DFT results

| Crystal | Case | Method | Remark | r(Cl-W) [Å] | Cl–Cu bond length to the surface [Å] | Height h above the top non-H atom of the adsorbate-free slab [Å] |
|---|---|---|---|---|---|---|
| pristine copper (111) substrate | Cl atom (bonded to W, and to Cu of the surface; one of 2 alike) of intact adsorbed WCl5, surface concentration Γ = 1.14 nm⁻² | r2SCAN+rVV10 | may be in another magnetic state | 2.40 | 2.35 | 2.4 |